DFT results

Formula  Case  Theory  Fe–O (ligand phenolic) Wiberg bond order  Wiberg bond index (WBI) for Fe–O(carboxyl)  Smallest Wiberg bond order among the Fe–OH2 bonds  Largest Fe–water Wiberg bond order
[Fe(C7H4O3)(H2O)4]⁺ dissolved in water  octahedral, sextet, ligand bound by 1 carboxyl O and 1 phenolic O; ligand, in any protonation state: salicylate  ωB97M-V/SMD//B3LYP-D4 with no outer waters  0.56  0.39  0.17  0.20